Calculated properties

We ran PET-OMAD-S (machine-learned potential) on Cu6ZnGe (space group #187) (under uniaxial strain of +1% in the [0001] direction) and found that its energy relative to the unstrained structure is 0.641 meV/atom and its stress along the uniaxial loading direction (positive for tension) is 1.671 GPa.
We ran HSE06@PBE on GaAl2BP4 (space group Pm) and found that its calculated min. direct gap is 1.663 eV.